First-principles data

Q: What does r2SCAN+rVV10 give for orthorhombic SrAu$_{2}$GeS$_{4}$ [I222]?
A: The bulk modulus is 36 GPa.

Q: What does r2SCAN+rVV10 give for trigonal HgBiAs (mercury bismuth arsenide) [P3m1]?
A: The bulk modulus is 29 GPa.